First-principles data

Compound  Symmetry  System  Theory  Remark  Result
wurtzite GaN  P63mc  interstitial Rh, charge 0, spin 1/2, about C1 symmetry, nucleus: Rh with 3 N at 1.92 to 2.29 Å and 5 Ga at 2.21 to 2.62 Å, part of the defect and with the most spin  DD-PBE0 on HSE06 geometries  -  Voronoi spin population of the atom 0.583 electrons
amorphous In-Ga-Zn oxide (In:Ga:Zn = 5:1:6)  -  In atom (bonded to 6 O; 3.90 Å from the defect) at an O vacancy holding one H (charge -1; as H on metal; the missing O was bonded to 1 In and 2 Zn; nearest metals Zn at 1.9 Å, Zn at 2.0 Å, In at 2.4 Å, In at 2.7 Å and Zn at 2.8 Å)  HSE06 on r2SCAN geometries  such values missed their lab check, which had only other elements; a learned potential made the glass; metals trap two of the electrons, and in HSE06 such forms are almost never as stable as charge +1  quadrupole coupling constant C_Q of ¹¹⁵In 68 MHz